Simulation summary

When a substitutional zinc impurity at the tin site neighboring a substitutional nitrogen impurity at the oxygen site (Zn_{Sn}–N_{O}) in tetragonal rutile SnO2 (charge +2, spin 1/2, about C1 symmetry, nucleus: Sn with 6 O at 1.99 to 2.26 Å, 3.17 Å from the atom with the most spin) is calculated with DD-PBE0 on HSE06 geometries (remark: the isotropic part lacks core polarization), the isotropic ¹¹⁹Sn hyperfine coupling a is -174 MHz and the axial ¹¹⁹Sn hyperfine coupling b (A∥ = a + 2b) is -16.5 MHz.
We ran PBEsol on HSE06 geometries on N on O's site next to Sn on Hf's site in monoclinic HfO2 [P21/c] (charge +2, spin 1/2, on the O site with 3 Hf at a mean 2.08 Å, about C1 symmetry, nucleus: Sn with 6 O at 2.01 to 2.21 Å, part of the defect, 3.15 Å from the atom with the most spin) (remark: the isotropic part lacks core polarization) and found that its isotropic ¹¹⁹Sn hyperfine coupling a is 0.84 MHz and its axial ¹¹⁹Sn hyperfine coupling b (A∥ = a + 2b) is -0.82 MHz.
We ran PBEsol on HSE06 geometries on a substitutional tin impurity at the silicon site neighboring a substitutional sulfur impurity at the oxygen site (Sn_{Si}–S_{O}) in alpha-quartz SiO2 (charge +3, spin 1/2, about C1 symmetry, nucleus: Sn with 3 O at 1.91 to 2.24 Å and 1 Si at 2.62 Å, part of the defect, 3.54 Å from the atom with the most spin) (remark: the isotropic part lacks core polarization) and found that its isotropic ¹¹⁹Sn hyperfine coupling a is -10.7 MHz and its axial ¹¹⁹Sn hyperfine coupling b (A∥ = a + 2b) is -2.77 MHz.
When Sn on Ge's site next to interstitial H in zinc-blende SiGe [F-43m] (an ordered alloy, charge 0, spin 1/2, about C3v symmetry, nucleus: Sn with 4 Si at 2.55 to 2.85 Å, part of the defect and with the most spin) is calculated with DD-PBE0 on HSE06 geometries (remark: this charge is never the stable one; sensitive to the k-mesh; rough, as it's sensitive to the k-mesh; the isotropic part lacks core polarization), the isotropic ¹¹⁹Sn hyperfine coupling a is -1065 MHz and the axial ¹¹⁹Sn hyperfine coupling b (A∥ = a + 2b) is -191 MHz.
We ran HSE06 on a substitutional tin impurity at the gallium site neighboring a substitutional manganese impurity at the gallium site (Sn_{Ga}–Mn_{Ga}) in GaN (charge 0, spin 5/2, about C1 symmetry, nucleus: Sn with 4 N at 2.00 to 2.05 Å, part of the defect, 3.24 Å from the atom with the most spin) (remark: the isotropic part lacks core polarization) and found that its isotropic ¹¹⁹Sn hyperfine coupling a is -26.0 MHz and its axial ¹¹⁹Sn hyperfine coupling b (A∥ = a + 2b) is -1.05 MHz.
When a substitutional tin impurity at the zirconium site (Sn_{Zr}) in monoclinic ZrO2 [P21/c, #14] (charge -1, spin 1/2, about C1 symmetry, nucleus: Sn with 6 O at 2.07 to 2.37 Å, part of the defect and with the most spin) is calculated with DD-PBE0 on HSE06 geometries (remark: this charge is never the stable one; the isotropic part lacks core polarization), the isotropic ¹¹⁹Sn hyperfine coupling a is -24499 MHz and the axial ¹¹⁹Sn hyperfine coupling b (A∥ = a + 2b) is -63.3 MHz.